First-principles data

orthorhombic AlMgPd in Imma
functional: r2SCAN+rVV10
plasma frequency along the a axis: 5.02 eV
ħω_p,b: 4.31 eV
ω<sub>p</sub> (E ∥ c): 6.52 eV
largest principal plasma frequency: 6.52 eV

monoclinic CDyK<sub>2</sub>O<sub>7</sub>P in P2<sub>1</sub>/m, (011) face
functional: r²SCAN
surface formation energy: 0.5 J/m^2

hexagonal Ge<sub>6</sub>Mn<sub>6</sub>Sc in P6/mmm
functional: r²SCAN
heat of formation: -0.3 eV per atom

tetragonal BaGeLi<sub>2</sub>Te<sub>4</sub> in I-42m
functional: HSE
volume: 32 Å3/atom